First-principles data

Calculations on ScHf2Zr4 [R-3m] with DFT-r2SCAN yield a resistivity times mean free path along worst axis of 28.0 ×10⁻¹⁶ Ω m².
With DFT-r2SCAN, we obtain for KPb2IO6 [P21/c] a volume of 16.2 Å³ per atom.
Calculations on Tl3Pu2SnTe6 (thallium plutonium tin telluride) [C2/m] with r2SCAN+rVV10 yield a theoretical band gap with spin-orbit coupling of 0.00 eV.
Calculations on barium cuprate [P4/mmm] with DFT-r2SCAN yield an energy of formation of -1.80 eV per atom.